Task: estimate the DFT-HSE06 result for ordered In0.25Ga1.75Si2O7 in P1.
Answer: computed band gap with spin-orbit coupling 5.53 eV

Q: What does r²SCAN+rVV10 give for a Pb4KSe5(31-2) slab in C2/m?
A: The surface energy is 0.33 J/m².

Q: What does DFT-HSE06 give for Li6Nb2O7 in P-1?
A: The net magnetic moment is 0.00 μB per atom.

Task: estimate the the study of a defect (r²SCAN, against HSE06's band edges) result for the Zn interstitial in BiLuO4 in P4/nbm.
Answer: defect's formation energy in mid-gap, under the growth that favours it 0.67 eV and interstitial's formation energy in mid-gap, from its element -2.42 eV